First-principles data

monoclinic Pt₅Ni₃Si₈ (space group Pm), neutral Si vacancy (site 7 of 8), simulation box of 32 atoms by HSE06 → DOS near E_F (about ±0.4 eV) 0.202 states/eV per atom
monoclinic NaLiRu₂O₆ (space group C2) by N12 → atomic volume 11 Å³ per atom
Ge8SSe6Te (space group P1) by r2SCANh (remark: doubtful: it relaxed to a cell whose proportions differ from the given one's by over 8%) → calculated width of the largest electronic gap close to E_F 0.753 eV, calculated E_LUMO − E_HOMO 0.753 eV
NbPd14Ag (space group P4/mmm), Pt substituting for Pd (site 1 of 5), 1 in 28 by PBEsol → DOS near E_F (about ±0.4 eV) 1.110 states/eV per atom
MnN4H8Cl2 (space group C2/m) by RS-DDH → calculated width of the largest electronic gap close to E_F 6.385 eV, calculated E_LUMO − E_HOMO 6.385 eV, largest on-site spin moment 4.591 μ_B
orthorhombic ZrIrAs (100) (space group Imm2), film thickness 6.2 Å by r2SCAN → mean distance to the closest neighbouring atom 2.538 angstrom, separation of the film's two opposite outermost atomic planes 4.627 angstrom, smallest interatomic separation 2.360 angstrom
BaPtBiO6 (space group P312), neutral O interstitial, 27-atom cell by HSE06 → DOS near E_F (about ±0.4 eV) 0.383 states/eV per atom
SnTe3 (space group P4/nmm) by HSE06 → DOS near E_F (about ±0.2 eV) 0.375 states/eV per atom
Fe3Al4 (space group C2/m) by r2SCAN → magnetic moment 0.8 μB per atom
monoclinic Ga₂Se₅ (space group C2/m) by PET-MAD-S 1.6+D3(BJ) (machine-learned potential) → atomic volume 25 Å³ per atom
cubic TiIrCoAl (space group F4̄3m) by r2SCAN-L → DOS near E_F (about ±0.4 eV) 0.337 states/eV per atom, spin polarisation of the electronic states near the Fermi level 93.23 %, largest on-site spin moment 1.095 μ_B
YNiSn (space group P31m) by HSE06 → DOS near E_F (about ±0.4 eV) 0.310 states/eV per atom
monoclinic W₄Te₇S (space group Pm) by r2SCAN+D3(BJ) → average distance from Te to its 3 nearest neighbors 2.747 angstrom, average distance from S to its 3 nearest neighbors 2.550 angstrom
monoclinic CrClBr₂ (space group C2/m) by r2SCAN+rVV10 → magnetic moment 0.8 μB per atom
CuAl2-type iron digermanide, Sn substitutional on Ge, 1-in-16 replacement by PET-OMat-S (machine-learned potential) → substitution energy 0.4 eV
tetragonal PdIn₆ (space group P4/mmm) by BEEF-vdW → DOS near E_F (about ±0.4 eV) 0.458 states/eV per atom
orthorhombic Ti₇As₂S₂ (space group Imm2), Cl substitutional on S, 1-in-6 replacement by r2SCAN → substitution energy 2.3 eV
VCr (space group Imma), (110) surface, 4.7 Å film by LDA (remark: doubtful: it includes the strain energy of another functional's geometry) → E_surf 3.7 J m⁻²
orthorhombic Rb₂GeClBr₃ (100) (space group Immm), film thickness 10.3 Å by HSE06 → calculated lowest direct band-gap energy E_dir 2.215 eV
LaPO4 (space group P6222) by DD-r2SCANH → calculated width of the largest electronic gap close to E_F 9.084 eV, calculated E_LUMO − E_HOMO 9.084 eV; vs lab value: LaPO4 (P21/c): band gap 8.7 eV
tetragonal MnAgAl₂ (space group P4/mmm) by PBEsol+DMFT → largest long-lived d-shell local moment in the paramagnetic state 2.470 μ_B, maximum instantaneous local moment of a d shell 2.899 μ_B
pyrite-type PbO2 (space group Pa-3), In substituting for Pb, 1 in 8 by N12 → substitution energy -0.2 eV
tetragonal La₂Zn₄SnGe₃ (space group P4̄m2), neutral Ge vacancy (5-fold site), simulation box of 30 atoms by r2SCAN → DOS near E_F (about ±0.4 eV) 0.276 states/eV per atom
inverse Heusler Mn₂FeAl (110), film thickness 8.0 Å by PBEsol (remark: doubtful) → E_surf 2.6 J m⁻²